- Ge$_{5}$As$_{3}$ (space group Pm$\bar{3}$m, cubic): PBE lattice constant a 5.438 angstrom, crystal density 6.071 g cm⁻³, average distance from each atom to its closest neighbor 2.719 angstrom
- Au4PbSiP4 (space group Amm2): PBE (remark: doubtful: it includes the strain energy of another functional's geometry) ΔH$_{f}$ -0.01 eV per atom